Computed values

When ordered Sc$_{0.5}$In$_{0.25}$Al$_{0.25}$N(110) surface (space group P4mm) (6.7 Å slab) is calculated with r2SCAN, the EA is 2.5 eV.
When $\mathrm{V_{Sb}}^{0}$ in Cu$_{2}$MnSbS$_{4}$ (space group I-42m) (supercell of 32 atoms) is calculated with r2SCAN, the avg. 1NN radial relaxation around the defect (+ outward, − inward) is -0.029 Å and the largest host-atom relaxation distance is 0.137 Å.
When substitutional vanadium on the chromium site in Ti$_{2}$CrIr (space group Fm-3m) (25% V substitution) is calculated with r2SCAN, the a is 6.155 Å, the average distance from the impurity site to the 8 nearest atoms is 2.686 Å and the volume change per atom is 1.058 %.
We ran OFR2 on $\mathrm{Au_{Ag}}$ in LaRhAgGa$_{2}$ (space group Cmme) (sublattice concentration 1/6) and found that its average DOS within approximately ±0.4 eV of the Fermi level is 0.532 states/eV per atom.